formula; space group; method; result
triclinic Tl2RuBr2F4; P-1, #2; r2SCAN; "electron density-of-states effective mass 13 m_e; effective density of states in the conduction band at 300 K 1.2e+21 cm⁻³; energy of the next same-spin conduction band above the lowest conduction band 0.00 eV; effective mass of a hole (m*h) 8.7 m_e; hole density-of-states effective mass 7.6 m_e; effective density of states at the valence band edge at 300 K 5.3e+20 cm⁻³"
Zr2(PO4)2(SO4); Pc; r2SCAN; "electron density-of-states effective mass 11 m_e; effective density of states in the conduction band at 300 K 9.6e+20 cm⁻³; splitting between the lowest and second-lowest conduction bands 0.00 eV; effective mass of a hole (m*h) 18 m_e; hole density-of-states effective mass 7.8 m_e; effective density of states at the valence band edge at 300 K 5.5e+20 cm⁻³"